{"compound": "HfB2 (hafnium diboride)", "space_group": "P6/mmm, #191", "system": "Cu diffusion by exchange with a vacancy, Hf sublattice, paired with V_Hf, rich limits at the elemental references or the onset of spontaneous vacancy formation, other compounds not considered", "method": "r2SCAN", "remark": "this method missed its lab check; may not be converged with the cell's size; an upper bound; diffusion in real samples may be far faster", "activation energy of diffusion with equilibrium vacancies (Hf-rich) [eV]": 9.31, "activation energy of diffusion with equilibrium vacancies (B-rich) [eV]": 6.10}
{"compound": "tetragonal (P42/nmc) ZrO2 with uncompensated vacancies on 6.25% of the O sites", "system": "stress-free, Zr32O60 cell", "method": "r2SCAN+rVV10", "volume per cation site [Å³]": 33.26}
{"compound": "MnP-type NiSi", "space_group": "Pnma", "system": "N migration by the interstitial mechanism, path: the lowest for long-range travel along one line", "method": "r2SCAN", "remark": "a rival form or path lies close; not checked against measurements", "migration volume (positive if pressure raises the barrier) [Å³]": 2.5, "slope of the migration barrier with tensile biaxial strain in the (001) plane [meV/%]": 16, "slope of the migration barrier with tensile strain under uniaxial stress along [100] [meV/%]": -105}
{"compound": "aqueous [In(C3H2O4)(OH)(H2O)3]", "system": "octahedral, singlet, ligand bound by 2 carboxyl O; ligand, in any protonation state: malonate", "method": "B3LYP-D4/C-PCM with 12 explicit outer waters", "mean bond length from In to the ligand's carboxyl O [Å]": 2.175, "mean bond length from In to hydroxide [Å]": 2.109, "mean bond length from In to water [Å]": 2.228, "number of hydrogen bonds donated to the outer waters": 6, "number of hydrogen bonds accepted from the outer waters": 6}
{"compound": "substitutional defect F_Se in an unsupported 2H-WSe2 sheet one monolayer thick", "method": "dielectric-dependent range-separated hybrid r2SCAN", "remark": "such values missed their lab check", "transition level above valence band (+1/0) [eV]": 1.21, "transition level below conduction band (+1/0) [eV]": 1.37, "transition level relative to the vacuum level (+1/0) [eV]": -4.56, "transition level above valence band (0/-1) [eV]": 2.22, "transition level below conduction band (0/-1) [eV]": 0.35, "transition level relative to the vacuum level (0/-1) [eV]": -3.54}
{"compound": "NH2/H-terminated GaN(10-10) (one NH2 on each surface Ga, one H on each surface N)", "system": "band of the scissor of NH2 bonded to Ga (6 modes per cell), cell covering 1.0 square nanometres", "method": "PBEsol", "remark": "not checked against measurements; rough, from few k-points", "infrared intensity (per cell, summed over both in-plane directions) [km/mol]": 6.6}
{"compound": "Mo(110) (clean surface)", "system": "reaction MoO2Cl2 → MoOCl2* + O* at a full inhibitor layer of pyrrole (bound by pyrrole → C4H4N* + ½ H2; 4.6 per nm²), surface cell area 1.54 nm², p = 10 Pa", "method": "transition-state theory on r2SCAN+rVV10", "remark": "not checked against measurements; from a constrained structure, not a true saddle; includes a rearrangement of the surface; the adsorbed precursor is ionized, so this holds only at about one per cell; the inhibitors move aside, over an unknown barrier; the product can fall back, so it assumes a further step that takes 1 s; the top may be a constrained point on the way into the layer; with estimated vibrations", "log10 of the net rate per site in s⁻¹, ignoring competing reactions (250 °C)": 2.9, "log10 of the net rate per site in s⁻¹, ignoring competing reactions (400 °C)": -0.6, "log10 of the net rate per site in s⁻¹, ignoring competing reactions (550 °C)": -3.0}
{"compound": "WC-type molybdenum monophosphide", "system": "(0001) single crystal, transport along [11-20], fully diffuse surface scattering (p = 0)", "method": "r2SCAN + a Boltzmann size-effect model", "remark": "not checked against measurements; its bulk resistivity comes from a calculation that missed its lab check", "square-wire resistivity at 295 K (5 nm wide) [μΩ cm]": 35.8, "square-wire resistivity at 295 K (10 nm wide) [μΩ cm]": 24.1, "square-wire resistivity at 295 K (20 nm wide) [μΩ cm]": 18.0}